Simulation summary

ZnInSbF6 in P3 by r2SCAN+rVV10 → EFG tensor eigenvalue V_zz for Zn 3.76 ×10²¹ V/m², Zn-site field-gradient asymmetry parameter 0.00, magnitude of e²qQ/h at the Zn site 11.1 MHz, max. NQR freq. (Zn) 3.33 MHz, EFG tensor eigenvalue V_zz for In -6.71 ×10²¹ V/m², In-site field-gradient asymmetry parameter 0.00
BiSn8Ba3 in P3m1, no. 156 by r2SCAN meta-GGA → EFG tensor eigenvalue V_zz for Bi 47.9 ×10²¹ V/m², Bi-site field-gradient asymmetry parameter 0.00, magnitude of e²qQ/h at the Bi site 489 MHz, max. NQR freq. (Bi) 81.5 MHz
LiCoC4O4 in P-43m by r2SCAN meta-GGA → EFG tensor eigenvalue V_zz for Li 0.00 ×10²¹ V/m², EFG tensor eigenvalue V_zz for Co 0.00 ×10²¹ V/m², EFG tensor eigenvalue V_zz for C -6.41 ×10²¹ V/m², C-site field-gradient asymmetry parameter 0.00, EFG tensor eigenvalue V_zz for O 1.75 ×10²¹ V/m², O-site field-gradient asymmetry parameter 0.00
Ta4Nb5Rh2 in C2/m by r2SCAN meta-GGA → EFG tensor eigenvalue V_zz for Rh -6.92 ×10²¹ V/m², Rh-site field-gradient asymmetry parameter 0.68
Ag5F in Cmmm, no. 65 by r2SCAN meta-GGA → EFG tensor eigenvalue V_zz for F 5.21 ×10²¹ V/m², F-site field-gradient asymmetry parameter 0.81
Al3Mo12Si in Pmmm, no. 47 by r2SCAN meta-GGA → EFG tensor eigenvalue V_zz for Si -0.21 ×10²¹ V/m², Si-site field-gradient asymmetry parameter 0.45
CuZnAl in P21/m by r2SCAN meta-GGA → EFG tensor eigenvalue V_zz for Cu 0.64 ×10²¹ V/m², Cu-site field-gradient asymmetry parameter 0.32, magnitude of e²qQ/h at the Cu site 3.39 MHz, max. NQR freq. (Cu) 1.73 MHz, EFG tensor eigenvalue V_zz for Zn 2.56 ×10²¹ V/m², Zn-site field-gradient asymmetry parameter 0.46
VAgSb in P4/nmm by r2SCAN meta-GGA → EFG tensor eigenvalue V_zz for Sb -17.1 ×10²¹ V/m², Sb-site field-gradient asymmetry parameter 0.00, magnitude of e²qQ/h at the Sb site 225 MHz, max. NQR freq. (Sb) 67.4 MHz